DFT results

OH-terminated α-cristobalite SiO$_{2}$(101) with 4.9 single Si-OH groups per nm², band of the O-H stretch of hydrogen-bonded OH bonded to Si (the higher in wavenumber of 2 such; one mode per cell) at the reacting site before the step Ta-O-H* + HfCl4 → Ta-O-HfCl3* + HCl (earlier: TaCl5 binds at O-H and loses Cl as HCl, then H2O replaces the grafted group's Cl with OH, releasing HCl (four times)), supercell cross-section 1.6 nm²
functional: rev-vdW-DF2
remark: not checked against measurements
infrared intensity (per cell, field normal to the surface): 13 km/mol